Simulation summary

Task: estimate the CCSD(T)//PBE0-D3(BJ) result for the gas-phase reaction GeMe3(NEt2) → GeHMe3 + EtN=CHMe (remark: not checked against measurements).
Answer: single-step enthalpy barrier at 298 K 316.3 kJ mol⁻¹

Task: estimate the transition-state theory on rev-vdW-DF2//r2SCAN+rVV10 result for the etch step (*Ge)(*Si)(*SiCl)SiCl + HCl(g) → (*Ge)(*Si)SiCl2 + *SiHCl (HCl breaking the Si-Si dimer bond; Ge in place of one of the site's Si neighbours) on Si(100) 2×1 with both atoms of every dimer bearing one Cl (lateral cell area of 1.18 nm²) (remark: r2SCAN+rVV10 missed its lab check on barriers; a lower path may exist).
Answer: log10 of the reaction rate per free site (s⁻¹) from the gas at 1 Torr and 25 °C -21.7, log10 of the reaction rate per free site (s⁻¹) from the gas at 1 Torr and 250 °C -11.3, log10 of the reaction rate per free site (s⁻¹) from the gas at 1 Torr and 600 °C -5.6 and log10 of the rate coefficient in s⁻¹ for crossing the activation barrier from the adsorbed state, 25 °C -15.3

Task: estimate the rev-vdW-DF2 result for the band of the bend of OH bonded to three Al (the lower in wavenumber of 2 such; 7 modes per cell) on hydroxylated α-Al2O3(0001) surface with 5.1 terminal and 5.1 bridging OH groups per nm² (lateral cell size 1.4 nm²) (remark: such values missed their lab check in r2SCAN+rVV10).
Answer: intensity-weighted ⟨ν̃_harm⟩ 661 cm-1

Q: What does rev-vdW-DF2 give for the reaction Si2H6* → 2 SiH3* on Si-terminated NiSi2(111) precovered with 3.3 acac per nm² (1.54 nm² cell, acac: acetylacetonate) (remark: this method missed its lab check on clean surfaces' barriers; the clean surface's cell may differ in width)?
A: The ΔΔE_TS (covered − clean, each vs. gas phase) is 0.55 eV.

Q: What does r2SCAN ΔSCF on r2SCAN+rVV10 geometries give for an Al atom (in CH3Al; bonded to C, and to 3 Ru of the surface) of reacted AlMe2Cl (split into CH3Al (on Ru), CH3 (on Ru) and Cl (on Ru)) on pristine Ru(0001) (θ = 0.99 nm⁻²) (remark: its lab check passed, but had no case like this; its calibration, in a metal, may not carry over; other products may be lower)?
A: The Al 2p3/2 BE (vs. EF, one-point calibration to experiment) is 72.16 eV.

Task: estimate the ωB97M-V//ωB97X-D3(BJ) result for the gas-phase dissociation C2F5CH=CH2⁺ → CF3CF2CHCH⁺ (rearranged) + H (parent molecule: 3,3,4,4,4-pentafluoro-1-butene) (remark: not checked against measurements).
Answer: energy change on dissociation at 0 K 2.28 eV

Q: What does PBE0-D3(BJ)//ωB97X-D3(BJ) give for the gas-phase ion-pair formation e⁻ + SiI(NMe2)2 → SiI(NMe2)⁺ + NMe2⁻ + e⁻ (remark: not checked against measurements)?
A: The thermochemical onset at 0 K is 9.75 eV.

Q: What does rev-vdW-DF2 give for substitutional Cu at a site 2.3 Å below the Pd(111) surface (remark: this method missed its lab check on pure metals)?
A: The reaction energy ΔE for host + Cu(s) → Cu-substituted host + Pd(s) is -0.29 eV and the segregation energy relative to the equivalent site 4.5 Å below the surface (negative if this site is favored) is -0.04 eV.

Q: What does scalar-relativistic MP2 give for an isolated pair of neutral Ti and Ga atoms (lowest electronic state found, spin-unrestricted) (remark: unlike r2SCAN's)?
A: The number of spin-up minus spin-down electrons with the atoms 0.35 Å apart is 1, the number of spin-up minus spin-down electrons with the atoms 0.45 Å apart is 1 and the number of spin-up minus spin-down electrons with the atoms 1.8 Å apart is 1.

Q: What does binary-encounter-Bethe (BEB) theory on Hartree-Fock orbitals with an ωB97M-V threshold give for gaseous Al(GeH3)Cl2 (name: dichloro(germyl)aluminium) (remark: not checked against measurements)?
A: The peak total electron-impact ionisation cross-section is 13.2 Å² and the position of the maximum in the electron ionisation cross-section is 64 eV.

Task: estimate the LDA result for Hf-doped wurtzite GaN with Hf on 12.5% of cation sites and charge-compensating vacancies on 4.17% of cation sites (zero stress, single Ga40Hf6N48 SQS, lowest-energy unconstrained switching path found, 48 f.u. reversed) (remark: not checked against measurements).
Answer: switching barrier Eb 87.8 meV per formula unit

Task: estimate the HSE06 on r2SCAN geometries result for the recoil ejection of HfF from the surface of amorphous HfO2 with 6.7 OH per nm², then modified (OH replaced by F: 0.8 per nm²) (COM kick to HfF along the outward normal, 6 Hf-O bonds to slab, group's Hf at depth 1.67 Å from topmost atom, A_cell = 1.19 nm², T = 0 K) (remark: not checked against measurements; a learned potential made the glass).
Answer: neutral HfF removal energy at frozen geometry 20.42 eV

Task: estimate the a collision-limit estimate on ωB97M-V//PBE0-D3(BJ) result for the gas-phase reaction InCl2(NH2) → InCl(NH2) + Cl (remark: not checked against measurements).
Answer: log10 of an upper bound on the high-pressure rate constant in s⁻¹ at 200 °C -24.8, log10 of an upper bound on the high-pressure rate constant in s⁻¹ at 300 °C -17.5 and log10 of an upper bound on the high-pressure rate constant in s⁻¹ at 400 °C -12.4

Q: What does HSE06 give for the O-site N dopant in a-InGaZnO4 (site: O, original neighbors: Zn 1.92 Å, Zn 1.95 Å, In 2.09 Å, Zn 2.22 Å) (remark: a learned potential made the glass; not checked against measurements, and a related check on crystals missed; a single hole may be bound too weakly; one site in one model)?
A: The effective U of the defect is 0.40 eV.

Q: What does r2SCAN-D4//ωB97X-D3(BJ) give for the process C2F3Br(g) + e⁻ → CFBrCF⁺(g, rearranged) + F(g) + 2e⁻ (parent molecule: bromotrifluoroethylene) (remark: a ground state's spin is unsure)?
A: The thermochemical onset at 0 K is 14.82 eV.

Q: What does optB88-vdW//rev-vdW-DF2 give for the reaction Br2* → 2 Br* on Si-terminated tetragonal WSi2(112) (remark: the same calculation in rev-vdW-DF2 missed its lab check; no saddle, as the path falls straight to the products; a reactant or product has no intact minimum)?
A: The Ea,app along the proposed path (gas-phase reactant as reference) is -2.56 eV.

Task: estimate the r2SCAN+rVV10//rev-vdW-DF2 result for the reaction RuF5* → RuF4* + F* on Ru/Si-terminated CsCl-type RuSi(110) (remark: the same calculation in rev-vdW-DF2 missed its lab check).
Answer: forward activation barrier from the adsorbed reactant 0.78 eV and transition-state energy referenced to the vapor-phase reactant -3.76 eV

Q: What does r2SCAN+rVV10 with PBEsol's Born charges and ε∞ give for anatase TiO2 co-doped with 1 Y on Ti and 1 Cl on O sites per 16 formula units (lowest arrangement found, stress-free, space group Pm, the ideal anatase cell's axes a ≤ b, single domain at 0 K and fixed strain) (remark: this method missed its lab check; the cell is polar, so this may be a frozen ferroelectric's response)?
A: The average total (electronic + ionic) dielectric constant is 50.1, the static dielectric tensor component εaa is 44.7, the b-axis static dielectric constant is 78.2 and the static dielectric constant along c is 27.4.

Task: estimate the r2SCAN+rVV10 result for a shorted capacitor of polar (Pca21) HfO2 (001) between N-ended NbN(111) electrodes (8 cation planes thick, rock-salt NbN strained to fit the film, abrupt single-domain model, polarization counted from cubic fluorite, planes counted from the interface that the polarization points away from) (remark: not checked against measurements; an electrode reconstructed).
Answer: out-of-plane polar cation–anion displacement in cation layer 2 0.31 Å, out-of-plane polar cation–anion displacement in cation layer 3 0.33 Å, out-of-plane polar cation–anion displacement in cation layer 4 0.34 Å, out-of-plane polar cation–anion displacement in cation layer 5 0.34 Å, out-of-plane polar cation–anion displacement in cation layer 6 0.36 Å and out-of-plane polar cation–anion displacement in cation layer 7 0.37 Å

Q: What does HSE06 give for a manganese substitutional on silicon in 4H-SiC (space group P6_3mc) (4H polytype, charge +1, spin 1, on the hexagonal site of Si, about C3v symmetry, nucleus: C with 4 Si at 1.88 to 1.89 Å, 3.62 Å from the atom with the most spin, mean of 3 alike) (remark: may be spin-contaminated)?
A: The ¹³C hyperfine tensor eigenvalue with the smallest absolute value is 0.08 MHz, the ¹³C hyperfine principal value A2 (intermediate in magnitude) is -0.26 MHz, the A(¹³C) principal value (largest in magnitude) is 1.71 MHz and the core-polarization correction to the ¹³C Fermi-contact hyperfine coupling is 0.09 MHz.

Q: What does r2SCAN+rVV10 give for O-deficient, Ca-doped monoclinic ZrO2 (P21/c), 9.38% of cation sites holding Ca and 4.69% of O sites empty for charge neutrality (zero pressure, one Zr29Ca3O61 SQS)?
A: The mean qB(Ca) is 1.59 e, the mean qB(Zr) is 2.67 e and the mean qB(O) is -1.35 e.

Task: estimate the PBE0-D3(BJ)//ωB97X-D3(BJ) result for the gas-phase dissociation InMe2(tBu) → InMe(tBu) + CH3 (remark: not checked against measurements).
Answer: energy required to break the bond at T = 0 K 2.52 eV

Task: estimate the PBE0-D3(BJ)//ωB97X-D3(BJ) result for the gas-phase dissociation RuH(PF3) → Ru(PF3) + H (remark: not checked against measurements).
Answer: energy required to break the bond at T = 0 K 2.73 eV

Q: What does r2SCAN molecular dynamics give for the recoil ejection of Ge from the surface of bare germanium (100) with p(2×2) dimer buckling (outward impulse perpendicular to the surface on the uppermost Ge atom with 3 Ge–Ge bonds to the slab, recoil energy 6.674 eV, 0 K cell of area 1.28 nm², single simulation)?
A: The net upward shift of the germanium atom 144.48 fs into the trajectory is 3.57 Å, the net upward shift of the germanium atom 177.44 fs into the trajectory is 4.01 Å and the net upward shift of the germanium atom 224.69 fs into the trajectory is 4.55 Å.

Q: What does RPBE give for Mg substituting for Si at the (112)[1-10] symmetric tilt grain boundary in C11b MoSi2 (one solute atom per 0.82 nm²) (remark: not checked against measurements)?
A: The Δ(2γ_int) per solute atom in the Rice-Wang model, solute at its most stable site on either fracture surface (negative = embrittling) is -0.22 eV.

Q: What does HSE06 give for Ta3B2 (space group P4/mbm) (remark: not checked against measurements)?
A: The (ρ₀λ)_a, constant mean free path is 18.7 ×10⁻¹⁶ Ω m², the (ρ₀λ)_c, constant mean free path is 11.8 ×10⁻¹⁶ Ω m² and the product of bulk resistivity and electron mean free path, averaged over current directions, with constant mean free path is 15.6 ×10⁻¹⁶ Ω m².

Q: What does r2SCAN with semicore states give for an O atom (bonded to 2 In, 1 Ga and 1 Zn at 1.90 to 2.27 Å) in amorphous In-Ga-Zn oxide (In:Ga:Zn = 1:1:2) (defect-free, quenched sample 5) (remark: such values missed their lab check; a learned potential made the glass)?
A: The ¹⁷O quadrupolar coupling constant C_Q is 2.82 MHz.

Q: What does RPBE give for the Mo-terminated A15 Mo3Al(001) / 8.2 O atoms per nm² / AlMo2-terminated A15 Mo3Al(001) junction (lower layer first, close-packed rows parallel) (remark: the same calculation in r2SCAN missed its lab check; an idealized interface; a lower structure may exist)?
A: The minimum work of separation is 2.04 J/m2.

Task: estimate the r2SCAN+rVV10 result for a free-standing (100) film of 2 cation layers cut from body-centred tetragonal (P42/mnm) GaN (indices based on a 5.5 × 5.5 × 3.2 Å unit cell, bare surfaces) (remark: not checked against measurements).
Answer: specific surface energy (mean of both faces) 1.35 J/m2, energy relative to bulk wurtzite (P63mc) 858.2 meV per cation, energy of the crystal that it was cut from relative to the bulk wurtzite (P63mc) phase 125.9 meV per cation and vacuum-level difference ΔE_vac between the two sides (absolute value) 0.00 eV

Task: estimate the RPBE result for a single Ru adatom on W(110) with Co in a quarter of its top layer (remark: the same calculation in r2SCAN+rVV10 missed its lab check on metal adatoms; the added element's arrangement is assumed).
Answer: adatom binding energy relative to the free atom (negative = bound) -6.124 eV

Task: estimate the ωB97M(2)//PBE0-D3(BJ) result for the gas-phase reaction ReCp(CO)2(NMe3) → ReCp(CO)2 + NMe3 (remark: not checked against measurements).
Answer: bond dissociation energy at 298 K (as an enthalpy) 193.3 kJ mol⁻¹

Task: estimate the r2SCAN + Boltzmann transport result for Ti/θ-CuAl2(110) (Al termination, 1 adatom/cell) (cut with its top layer 1.35 Å above the next (Al) layer, termination variant 1, 163 Å² surface cell) (remark: this method missed its lab check on pure metals).
Answer: 1 − p, with p the Fuchs specularity parameter (0 for specular reflection) 0.578, surface-scattering contribution to the resistivity–thickness product per surface, thick-film limit, averaged over current directions 7.58 μΩ cm nm, (ρ − ρ_bulk)·d per surface of a thick film, current parallel to [001] 6.60 μΩ cm nm, (ρ − ρ_bulk)·d per surface of a thick film, current parallel to [1-10] 8.56 μΩ cm nm, defect cross-section for diffuse scattering 31.3 Å² and defect-induced increase in the resistivity-thickness product, scaled to a defect density of 1 nm⁻² 4.10 μΩ cm nm